Formula; Symmetry; System; Functional; Remark; Result
Ta3TiC4; -; slab model of the (11-20) surface, ~8 Å slab cut parallel to {110} of the cubic parent structure, with V occupying the outermost Ta sites; PBEsol; -; "average nearest-neighbor distance 2.046 Å; thickness between the outermost atoms 6.173 Å; minimum distance d_min from a substitution site to any atom in the rest of the slab 1.924 Å"
As4Se3; #166; -; HSE06+D3(BJ); doubtful: the k-points may have missed a band edge, or a crossing of bands; "calculated widest band gap in the vicinity of the Fermi level 0.247 eV; calculated electronic gap between occupied and empty levels 0.247 eV"
TaNb2Ge2(100) slab; #127; 3.4 Å slab; PBEsol+DMFT; -; "maximum long-time d-shell magnetic moment in the paramagnetic phase 0.128 Bohr magnetons; largest instantaneous d-shell magnetic moment 1.769 Bohr magnetons; QP mass enhancement 1.088"
ordered Ba0.25Sr0.75O; #38; -; AM05; -; volume per atom 23.6 Å³ per atom
Ta3V2N5; #187; v_Ta^× center (site 1 of 2), 40 atoms/cell; r2SCAN; -; "average outward breathing displacement of the defect's nearest neighbours 0.058 Å; displacement d_max of the most displaced host atom 0.143 Å"
AuIn8Bi2; -; slab model of the (100) surface, thickness ≈ 8 Å, indices referred to the ordered cell, Sn substituted for the outermost In; r2SCAN; doubtful; D(E) averaged from about 0.2 eV below to about 0.2 eV above EF 0.608 states/eV per atom
Ta3W2Ru(110) slab; #123; 6.8 Å slab; vdW-DF2; -; vacuum work function 4.97 eV
CdHgSeTe; Pmc21; -; MACE-MPA-0 (machine-learned potential); -; formation energy -0.38 eV atom⁻¹
Ge3N4; #141; Bi_Ge center (4-fold site), 1-in-12 replacement; mBJ; -; calculated electronic gap between occupied and empty levels 0.000 eV
Y2NiF8(110) slab; #12; 11.0 Å slab; r2SCAN; -; CBM depth below vacuum 2.33 eV
ordered AuCuAl1.5In0.5Te4; #5; -; PBEsol; -; electron effective mass m* 0.05 mₑ
Mn2FeNi(100) slab; #119; 7.0 Å slab; HSE06; -; "D(E) averaged from about 0.2 eV below to about 0.2 eV above EF 0.289 states/eV per atom; spin polarization near the Fermi level -28.49 %; largest local magnetic moment (spin contribution) 4.144 Bohr magnetons"